Calculated properties

* α-cristobalite SiO$_{2}$(101) surface with 4.9 single silanol groups per nm², band of the bend of OH bonded to Si (the higher in wavenumber of 2 such; one mode per cell) at the reacting site after the step O-H* + Hf(OMe)4 → O-Hf(OMe)3* + MeOH, supercell cross-section 1.6 nm²: r2SCAN+rVV10 (remark: the product may have lower forms) share of the assigned vibration in the band 79 %